Computed values

Calculations on the (110) surface of Ca3LaGe2 (Pmc21) (12.7 Å film) with GGA-PBEsol yield a work function φ of 3.35 eV.
Calculations on a (0001)-oriented film of FeCo<sub>4</sub> (about 8 Å thick ({111} on the underlying cubic axes)) with GGA-PBEsol yield a work function φ of 4.40 eV.
With v2-sregTM, we obtain for a (110)-oriented film of Hf<sub>5</sub>In<sub>3</sub> (about 11 Å thick ({100} on the underlying cubic axes)) a work function φ of 4.06 eV.
Calculations on a (0001)-oriented film of RuIr<sub>2</sub>Co<sub>2</sub> (about 10 Å thick (on the ordered crystal's own axes), with Rh for the outermost Ir) with optB86b-vdW yield a work function φ of 5.35 eV.
With rMS-RPBEl, we obtain for a (100)-oriented film of TaVMo (about 8 Å thick (on the ordered crystal's own axes), with Cr for the outermost V) a work function φ of 3.53 eV.
With r²SCAN, we obtain for the monoclinic La<sub>6</sub>Co<sub>2</sub>N (010) surface (C2/m, monoclinic) (5.7 Å film) a work function φ of 2.51 eV.
With HSE12s+SOC, we obtain for the tetragonal BaCuGe<sub>3</sub> (100) surface (I4mm, tetragonal) (4.5 Å film) a work function φ of 3.67 eV.
Calculations on the monoclinic La<sub>2</sub>Ag<sub>2</sub>O<sub>5</sub> (100) surface (C2/m, monoclinic) (6.1 Å film) with r²SCAN+D3(BJ) yield a work function φ of 4.83 eV.
With r²SCAN, we obtain for the (001) surface of Ta4TiC5 (Immm) (7.8 Å film) a work function φ of 4.00 eV.
Calculations on the trigonal MgIr<sub>2</sub>Sn<sub>2</sub> (11-20) surface (P-3m1, trigonal) (8.9 Å film) with vdW-DF-cx yield a work function φ of 4.45 eV.
Calculations on a (100) film of Sc2Zn2Sn (about 10 Å thick (on the ordered crystal's own axes), with Hf for the outermost Sc) with HSE06 yield a work function φ of 3.88 eV.
Calculations on the tetragonal MgZr<sub>2</sub>As<sub>2</sub> (101) surface (P4/mbm, tetragonal) (12.8 Å film) with HSE06 yield a work function φ of 3.70 eV.
Calculations on the orthorhombic Mg<sub>3</sub>Zn<sub>9</sub>Al<sub>2</sub> (001) surface (Immm, orthorhombic) (11.7 Å film) with HSE06 yield a work function φ of 3.91 eV.
With HSE06, we obtain for the tetragonal Pt<sub>3</sub>AuZn<sub>4</sub> (110) surface (P4/mmm, tetragonal) (10.1 Å film) a work function φ of 4.63 eV.
With LDA, we obtain for a (010)-oriented film of Au<sub>6</sub>Ag<sub>5</sub>Sn (about 9 Å thick ({11-20} on the underlying hexagonal axes), with Li for the outermost Ag) a work function φ of 3.73 eV.
With HSE06, we obtain for the (100) surface of MgPtIn (I4mm) (13.9 Å film) a work function φ of 3.90 eV.
Calculations on the monoclinic Rh<sub>3</sub>Sn<sub>4</sub> (100) surface (C2/m, monoclinic) (18.8 Å film) with SCAN+rVV10 yield a work function φ of 4.32 eV.
Calculations on the (110) surface of Ni3Ga2Al (P4/mmm) (6.1 Å film) with r²SCAN yield a work function φ of 4.80 eV.
Calculations on the tetragonal NbCuAl (100) surface (I4mm, tetragonal) (4.3 Å film) with r²SCAN yield a work function φ of 4.01 eV.
With r²SCAN, we obtain for the tetragonal Y<sub>3</sub>AgZn<sub>2</sub> (110) surface (P4/mmm, tetragonal) (7.5 Å film) a work function φ of 3.52 eV.
With r²SCAN, we obtain for the CrB-type molybdenum monoboride (100) surface (4.7 Å film) a work function φ of 4.29 eV.
Calculations on the cubic TiRuRhZn (110) surface (F-43m, cubic) (4.3 Å film) with GGA-PBEsol yield a work function φ of 4.61 eV.
With HSE06, we obtain for the (311) surface of BaB6 (Pm-3m) (6.4 Å film) a work function φ of 3.40 eV. In experiments on BaB6 (Pm-3m), the work function is 3.45 eV (Richardson work function, thermionic emission).
With GGA-PBEsol, we obtain for the hexagonal VPd<sub>3</sub> (0001) surface (P6<sub>3</sub>/mmc, hexagonal) (8.8 Å film) a work function φ of 5.06 eV.